Mo₄UCaO₁₆ [P2/c] | r²SCAN | theoretical E_g (with SOC): 2.16 eV
AlCuIrMg₃Y₃ [P-6] | r²SCAN | theoretical E_g (with SOC): 0.00 eV
Sr3GaBi [C2/m] | HSE | theoretical E_g (with SOC): 0.00 eV
HfNiCuAl [P-6m2] | r²SCAN | theoretical E_g (with SOC): 0.00 eV
CrPtSe₄ [C2/m] | r2SCAN+rVV10 | theoretical E_g (with SOC): 0.00 eV
V₃Ta₂Si [P6₃/mmc] | r²SCAN | theoretical E_g (with SOC): 0.00 eV
Bi₃PdZr₅ [P6₃/mcm] | r²SCAN | theoretical E_g (with SOC): 0.00 eV
Sn₄La₃Ba₂ [P2₁/c] | r²SCAN | theoretical E_g (with SOC): 0.00 eV